First-principles data

The v_Sn defect in rutile O2Sn [P42/mnm] (q = -3, S = 1/2, approximately C1 symmetry) was studied in PBEsol on HSE06 geometries, where its net spin on all the O atoms equals 1.02 electrons and its net spin on all the Sn atoms equals -0.02 electrons.

The v_O–v_O pair in C-type O3Y2 (q = -1, S = 1/2, approximately C2 symmetry) was studied in HSE06, where its net spin on all the O atoms equals 0.29 electrons and its net spin on all the Y atoms equals 0.71 electrons.

Within PBEsol on HSE06 geometries, Pt on Si's site in alpha-quartz SiO2 [P3221] (charge 0, spin 1, about C2 symmetry) is found to have a net spin on all the O atoms of 1.05 electrons, a net spin on all the Pt atoms of 0.93 electrons and a net spin on all the Si atoms of 0.02 electrons.

The O_i defect in monoclinic O2Zr (q = +1, S = 1/2, approximately C1 symmetry) was studied in DD-PBE0 on HSE06 geometries (remark: this charge is never the stable one), where its net spin on all the O atoms equals 1.03 electrons and its net spin on all the Zr atoms equals -0.03 electrons.